DFT results

According to DFT-r2SCAN, the vacancy–Ge complex (V_Si–Ge_Si) in quartz (SiO2) (P3221) (q = 0) has a Bader charge of O (one atom 3.1 Å from the defect's centre) of -1.47 e, a Bader charge of O (one atom 3.3 Å from the defect's centre) of -1.63 e, a Bader charge of O (one atom 3.6 Å from the defect's centre) of -1.62 e, a Bader charge of Si (one atom 3.7 Å from the defect's centre) of 3.24 e, a Bader charge of O (one atom 3.7 Å from the defect's centre) of -1.63 e and a Bader charge of Si (one atom 3.8 Å from the defect's centre) of 3.24 e.